DFT results

Q: What does DFT (r2SCAN) give for Ta2BeB2 [P4/mbm, tetragonal]?
A: The crystallographic density Dx is 12.04 g/cm^3, the cohesive energy per atom is 6.97 eV/atom and the Fermi-level density of states is 0.38 per eV per atom.

Task: estimate the DD-RSH-CAM with spin-orbit coupling result for AlSbO4 [Cmmm].
Answer: calculated energy by which the lowest direct gap exceeds the band gap with the DD-RSH-CAM functional 0.00 eV

Q: What does DFT (r2SCAN) give for Pd4Cu3In [P4/mmm, tetragonal]?
A: The ρph(300 K) along the best-conducting direction (r2SCAN) is 2.89 μΩ cm, the ρ_max/ρ_min over crystal directions in r2SCAN is 1.18, the Ziman resistivity ρe-ph at T = 77 K (r²SCAN) is 0.60 μΩ cm, the temperature coefficient of the phonon-limited resistivity at 300 K in r2SCAN is 0.352 % per K, the electron momentum relaxation time at 300 K (Drude model) is 40.0 fs and the plasma energy ħω_p (r2SCAN) is 6.17 eV.

Q: What does hybrid DFT (HSE06) give for ThZr(CN2)N2 [P3m1, trigonal]?
A: The calculated smallest direct gap is 2.98 eV.

Q: What does DFT (r2SCAN) give for Li2IrH2 [I4/mmm, tetragonal]?
A: The crystallographic density Dx is 7.72 g/cm^3, the cohesive energy per atom is 3.34 eV/atom and the Fermi-level density of states is 0.204 per eV per atom.

Task: estimate the PBEsol, Reuss's bound at 300 K result for GdCo2RhB2 [Cmmm].
Answer: PBEsol-calculated K_Reuss at 300 K 215.9 GPa

Task: estimate the DFT (r2SCAN) result for CuCd [Pm-3m, cubic].
Answer: crystallographic density Dx 9.32 g/cm^3, decomposition energy (negative if stable) 67 meV/atom, cohesive energy per atom 2.43 eV/atom and Fermi-level density of states 0.25 per eV per atom

Q: What does hybrid DFT (HSE06) give for Cs3Ge2Cl7 [I4/mmm, tetragonal]?
A: The calculated bandgap energy is 1.8 eV.

Task: estimate the r2SCAN+U result for tetragonal BiCoO3.
Answer: crystallographic density Dx 7.95 g/cm^3 and decomposition energy (negative if stable) 42 meV/atom

Task: estimate the DFT (r2SCAN) result for ErVO4 [I41/amd].
Answer: high-frequency dielectric constant ε∞ 4.01, wavenumber of the softest optical phonon 95 cm⁻¹, top of the phonon spectrum at Γ with the LO–TO correction applied 974 cm⁻¹ and spectral width with ε′ < 0 between 770 and 1250 cm⁻¹ 117 cm⁻¹

Task: estimate the DFT (r2SCAN) result for Ti3B2C2 [R-3m, rhombohedral].
Answer: electrical resistivity at 300 K 9 μΩ cm

Task: estimate the DFT (r2SCAN) result for Cs2TlAlF6 [Fm-3m].
Answer: crystallographic density Dx 5.49 g/cm^3, decomposition energy (negative if stable) -25 meV/atom and cohesive energy per atom 4.44 eV/atom

Q: What does DFT-PBEsol give for AuSn3Sb6 [R-3m]?
A: The net spin moment is 0.0 μB/atom.

Task: estimate the an independent-particle absorption spectrum (r2SCAN+rVV10, shifted to HSE06's gap) result for K2Sb2B2O7 [P-3m1, trigonal] (gap: HSE06, wavelength: 589, thickness: 500).
Answer: calculated absorption onset relative to the band gap 0.48 eV, polarization-dependent absorption edge shift 0.31 eV, absorption coefficient at 589 nm 0.00 per μm, maximum theoretical power conversion efficiency (PCE) of a solar absorber layer 500 nm thick 0.0 %, n at 589 nm 2.00 and optical anisotropy Δn (589 nm) 0.202

Task: estimate the DFT (r2SCAN) result for BaHf(BO3)2 [R-3, rhombohedral].
Answer: r2SCAN product of volumetric thermal expansion coefficient and isothermal bulk modulus at 300 K 1.14 MPa/K and magnitude of the isochoric temperature derivative of pressure at 300 K, calculated with r²SCAN 1.14 MPa/K

Task: estimate the r2SCAN+rVV10 result for CaNi4As2 [P42/mnm, tetragonal].
Answer: formation energy -0.5 eV/atom